Q: What does r2SCAN on HSE06 geometries give for a V$_{\mathrm{Ga}}$-F$_{\mathrm{N}}$ pair in wurtzite GaN (P6$_{3}$mc) (charge 0, spin 1/2, about C1 symmetry, nucleus: Ga with 4 N at 1.92 to 1.96 Å, 1.92 Å from the atom with the most spin)?
A: The nuclear quadrupole coupling constant (NQCC) of gallium-69 is 13.6 MHz and the Voronoi atomic spin population ρ is -0.007 electrons.